{"formula": "Sc₂Se₂Te", "case": "sheet, in-plane ε_xx = ε_yy = -1.5%", "xc": "BLYP", "remark": "doubtful", "electron affinity [eV]": 4.69}
{"formula": "BiSb₃Se₃Te₃", "case": "sheet", "xc": "r2SCAN", "remark": "doubtful", "electron affinity [eV]": 4.58}
{"formula": "BiSb₃Se₄Te₂", "case": "sheet", "xc": "PBE", "electron affinity [eV]": 4.64}
{"formula": "CdMnCl4", "case": "sheet, +2% uniaxial strain in its plane, at right angles to a shortest lattice vector, other dimensions held", "xc": "PBE+U", "electron affinity [eV]": 3.69}
{"formula": "BiSbSe₃", "case": "sheet", "xc": "r²SCAN+D3(BJ)", "remark": "doubtful", "electron affinity [eV]": 5.01}
{"formula": "Hf2Se3S", "case": "sheet, +1.6% uniaxial strain along a shortest lattice vector", "xc": "PBE", "electron affinity [eV]": 4.99}
{"formula": "tin zinc oxide Sn₃ZnO₄", "case": "sheet, in-plane ε_xx = ε_yy = +3%", "xc": "PBEsol", "remark": "doubtful", "electron affinity [eV]": 2.79}
{"formula": "molybdenum sulfide MoS₂", "case": "sheet", "xc": "HSE06", "electron affinity [eV]": 3.91}
{"formula": "As₂Se₃", "case": "sheet", "xc": "PBE", "electron affinity [eV]": 4.51}
{"formula": "ClScTe", "case": "sheet, ε_xx = +2%, other strain components zero, x ∥ shortest lattice vector", "xc": "PBEsol", "electron affinity [eV]": 4.94}
{"formula": "GaS", "case": "sheet", "xc": "r2SCAN", "electron affinity [eV]": 3.56}
{"formula": "PtS₂Se₂Zr", "case": "sheet, in-plane ε_xx = ε_yy = +1.5%", "xc": "LDA", "remark": "doubtful", "electron affinity [eV]": 5.00}
{"formula": "hafnium zirconium selenide Hf₃ZrSe₈", "case": "sheet, in-plane ε_xx = ε_yy = +2.25%", "xc": "RPBE+SOC", "electron affinity [eV]": 4.87}
{"formula": "lead sulfide PbS", "case": "sheet", "xc": "PBE+SOC", "electron affinity [eV]": 3.15}
{"formula": "PS₃Si", "case": "sheet", "xc": "SCAN", "electron affinity [eV]": 3.98}
{"formula": "indium gallium telluride InGaTe₂", "case": "sheet", "xc": "HSE03", "remark": "doubtful", "electron affinity [eV]": 3.67}